compound; system; functional; remark; result
bare RuAl(110); "surface Al atom (bonded to 6 Ru and 2 Al, and to N and Si of the adsorbate; 0.2 Å above the adsorbate-free surface's top heavy atom) beside reacted SiH3(NMe2) (split into C2H7NSi (on Al and Ru) and 2 × H (on Ru)), coverage 1.00 per nm²"; RPBE ΔSCF on r2SCAN+rVV10 geometries; "its lab check passed, but had no case like this; its calibration, in a metal, may not carry over; other products may be lower"; Al 2p3/2 BE (vs. EF, one-point calibration to experiment) 72.33 eV
clean AlN(101̄0) surface; "surface Al atom (bonded to 3 N, and to F of the adsorbate; 0.1 Å below the adsorbate-free surface's top heavy atom; one of 2 alike) beside reacted SiF4 (split into F3Si (on Al and N) and F (on Al)), coverage 1.08 × 10¹⁴ cm⁻²"; r2SCAN ΔSCF on r2SCAN+rVV10 geometries; "its lab check passed, but had no case like this; its calibration, in a metal, may not carry over; other products may be lower"; Al 2p3/2 core ionization energy (relative to the vacuum level of the surface with no adsorbate, calibrated using one experimental peak) 78.42 eV